TiCu2 (P6_3/mmc, no. 194), (10-10) facet, 8.3 Å thin film | DFT-PBEsol | surface energy 1.92 J/m²
TaPt2 (Pnma, no. 62), (001) facet, 17.0 Å thin film | EAM (force field) | surface energy 2.25 J/m²
NbWIrO9 (P3, no. 143), neutral Nb self-interstitial, vs. pure elements, 36 atoms/cell | DFT (LDA) (remark: doubtful: it includes the strain energy of another functional's geometry) | formation energy -8.22 eV
K2PtCl6-type K2TiCl6, (111) facet, 5.6 Å thin film | DFT-HSE06 | surface energy 0.05 J/m²
LaInPo2 (Amm2, no. 38), neutral Cu at an interstitial site, vs. pure elements, 24 atoms/cell | PET-MAD-S 1.6 (machine-learned potential) | formation energy 0.83 eV
BaTaO3 (Pm-3m, no. 221) | LAK | theoretical band gap 0.00 eV
Sc2AsSe (R-3m, no. 166) | OFR2 | density of states within about 0.4 eV of the Fermi level 0.427 states/eV per atom
TaMnCoAl (F-43m, no. 216) | MACE-MPA-0 (machine-learned potential) | bulk modulus 216 GPa
In3GaAl2N3AsP2 (P1, no. 1) | PET-OMat-S (machine-learned potential) | longitudinal speed of sound in a polycrystal 5.218 km/s | transverse speed of sound in a polycrystal 2.728 km/s | elastic Debye temperature 344.9 K
MoNi8 (I4/mmm, no. 139), (100) facet, 3.7 Å thin film | HISS | density of states within about 0.2 eV of the Fermi level 0.211 states/eV per atom | spin polarisation near the Fermi level 20.37 % | largest spin moment on one atom 0.849 μB
SrY3Pd4 (Cm, no. 8) | PET-MAD-S 1.6 (machine-learned potential) | transverse speed of sound in a polycrystal 1.869 km/s | elastic Debye temperature 218.4 K
Rh5CoAl4, (110) film, ~8 Å thick, outermost Al replaced by Ga | DFT-PBEsol | density of states within about 0.2 eV of the Fermi level 0.712 states/eV per atom | spin polarisation near the Fermi level -26.41 % | largest spin moment on one atom 2.071 μB